Calculated properties

r²SCAN+U run on Cs2V2ClF5 (space group Amm2) finished: magnetic moment per atom = 0.00 μB/atom
DFT-r2SCAN run on Cs2AgAsI6 (space group Fm-3m) finished: magnetic moment per atom = 0.00 μB/atom